Calculated properties

r²SCAN gives ThIrSn in P-62m a volume per atom of 23 Å³ per atom.

r²SCAN predicts that BiSbS<sub>2</sub>Cl<sub>2</sub> in Pmc2<sub>1</sub>, No. 26 has a volume per atom of 27 Å³ per atom.

PBE predicts that Zr<sub>4</sub>Ru<sub>5</sub>Rh<sub>2</sub>As<sub>6</sub> (zirconium ruthenium rhodium arsenide) in I-4m2, No. 119 has a volume per atom of 16 Å³ per atom.

r²SCAN predicts that Sc<sub>2</sub>NiSi<sub>2</sub> (scandium nickel silicide) in P4/mbm, No. 127 has a volume per atom of 16 Å³ per atom.

r2SCAN+rVV10 predicts that CoRuP (cobalt ruthenium phosphide) in Pnma, No. 62 has a volume per atom of 12 Å³ per atom.

PBE gives Cs<sub>2</sub>PdP<sub>2</sub> (cesium palladium phosphide) in Cmcm, No. 63 a volume per atom of 33 Å³ per atom.

PBE predicts that Zr<sub>2</sub>VOs<sub>3</sub> intermetallic in P6<sub>3</sub>/mmc, No. 194 has a volume per atom of 17 Å³ per atom.

r²SCAN gives Cs4CoO2Te in Imm2 a volume per atom of 42 Å³ per atom.